cubic SrN2O6(100) on top of orthorhombic NaMgF3(101) / r²SCAN+rVV10 with HSE06 band edges / valence-band offset (SrN2O6 minus NaMgF3) 0.858 eV / conduction-band offset (SrN2O6 minus NaMgF3) -2.97 eV
CaI2 on Cu2WS4 / r²SCAN+rVV10 / interface binding energy 9.04 meV Å⁻² / interface spacing 3.50 Å / interface dipole -0.0772 eV
WSe2/PtSTe heterobilayer / r²SCAN+rVV10 / interface binding energy 16.0 meV Å⁻² / interface spacing 3.71 Å / interface dipole 0.0198 eV
Ni(111) on top of LiGaO2(010) (β-NaFeO2 structure) / r²SCAN+rVV10 (remark: this method failed a lab check: a work of adhesion's change between two substrates) / work of separation 1.60 J/m² / min(W_sep, 2γ_metal) 1.60 J/m² / wetting angle 111 °